Computed values

Calculations on amorphous lanthanum aluminum zirconium scandium oxide (La0.49Al0.23Zr0.16Sc0.12O1.58) with r²SCAN (remark: a learned potential made the glass) yield a low-frequency dielectric constant of 22.2. With r²SCAN, we obtain for amorphous germanium barium niobium oxide (Ge0.71Ba0.17Nb0.12O1.89) (remark: a learned potential made the glass) a low-frequency dielectric constant of 9.31. With r²SCAN, we obtain for amorphous lanthanum hafnium zirconium oxide (La0.5Hf0.34Zr0.16O1.75) (remark: a learned potential made the glass) a low-frequency dielectric constant of 23.8. Calculations on a-SiBON (27.7 at.% Si, 11.9 at.% B, 34.4 at.% O and 26 at.% N) with r²SCAN (remark: a learned potential made the glass) yield a low-frequency dielectric constant of 5.38. Calculations on a-IGO (In:Ga = 70:30) with r²SCAN (remark: a learned potential made the glass) yield a low-frequency dielectric constant of 15.2. Calculations on a-ZTO (Zn:Sn = 78:22) with r²SCAN (remark: a learned potential made the glass) yield a low-frequency dielectric constant of 13.7. With r²SCAN, we obtain for amorphous indium zinc aluminum gallium oxide (In0.77Zn0.1Al0.08Ga0.05O1.45) (remark: a learned potential made the glass) a low-frequency dielectric constant of 15.0. Calculations on amorphous Ta36Bi14Te50 oxide with r²SCAN (remark: a learned potential made the glass) yield a low-frequency dielectric constant of 25.2. Calculations on glassy Ta18.5Hf11.8O69.7 with r²SCAN (remark: a learned potential made the glass) yield a low-frequency dielectric constant of 16.8. With r²SCAN, we obtain for amorphous Sb27Ge16Te43Se14 (remark: a learned potential made the glass) a low-frequency dielectric constant of 40.1. With r²SCAN, we obtain for a-IZO (In:Zn = 50:50) (remark: a learned potential made the glass) a low-frequency dielectric constant of 15.1. Calculations on amorphous zirconium strontium oxide (Zr0.9Sr0.1O1.9) with r²SCAN (remark: a learned potential made the glass) yield a low-frequency dielectric constant of 21.9.